Formula, System, Functional, Remark, Result
"thermal ALD of Rh on Rh(111) from Rh(acac)(CO)2, then AlH3(N(CH3)3)", "doses: 10 Pa for 2 s then 100 Pa for 10 s, with 5 s purges, acac: acetylacetonate", a mean-field microkinetic model on rev-vdW-DF2 (worse than guessing on published processes), "this model missed its lab check; the model has no sink for the precursor's carbon, so any that stays limits growth; saturation is unsure, as dense layers rebuild the surface; unlimited, CVD-like growth from an endless supply of gas, off the film's composition, with solid C favoured; the co-reactant alone keeps depositing its own metal", net number of Rh atoms deposited per unit area per cycle at 300 °C 3.0 atoms/nm²; net number of Rh atoms deposited per unit area per cycle at 400 °C 48 atoms/nm²
"thermal ALD of RhSi on Si-terminated MnP-type RhSi(011) (axes b < a < c) from [RhCl(CO)2]2, then SiH3Cl", "doses: 10 Pa for 2 s then 100 Pa for 10 s, with 5 s purges", a mean-field microkinetic model on rev-vdW-DF2 (worse than guessing on published processes), "this model missed its lab check; growth from the precursor alone may be false; the model has no sink for the precursor's carbon, so any that stays limits growth; some by-products' volatility is assumed; saturation is unsure, as dense layers rebuild the surface; self-limited growth", net number of Rh atoms deposited per unit area per cycle at 200 °C 4.0 atoms/nm²; net number of Si atoms deposited per unit area per cycle at 200 °C 5.3 atoms/nm²